r²SCAN predicts that rhombohedral La<sub>3</sub>Ni<sub>2</sub>Ir<sub>7</sub> (R-3m) has a principal component of the electric field gradient at the nickel site of -0.45 ×10²¹ V/m², a Ni-site field-gradient asymmetry parameter of 0.00, a magnitude of C<sub>Q</sub>(Ni) of 1.76 MHz and a highest zero-field quadrupole resonance frequency of the Ni nuclei of 0.878 MHz.